transition-state theory on rev-vdW-DF2//r²SCAN+rVV10 gives HfCl4 adsorbed on a full inhibitor layer of ethanethiol (bound by EtSH + OH* → C2H5S* + H2O; 3.3 per nm²) on amorphous HfO2 with 6.7 OH per nm² (1.19 nm² cell) (remark: not checked against measurements; one patch of a glass that a learned potential made; with estimated vibrations) a Arrhenius activation energy of molecular desorption (250 °C) of 1.13 eV, a log10 of the rate constant of molecular desorption in s⁻¹ (150 °C) of 4.7, a log10 of the rate constant of molecular desorption in s⁻¹ (250 °C) of 7.3 and a log10 of the rate constant of molecular desorption in s⁻¹ (350 °C) of 9.0.
r²SCAN-D4//ωB97X-D3(BJ) gives gaseous PdF4 (name: palladium tetrafluoride) (remark: not checked against measurements) a vertical electron affinity of 4.93 eV, an adiabatic electron affinity of 5.48 eV and an anion vertical detachment energy of 5.42 eV.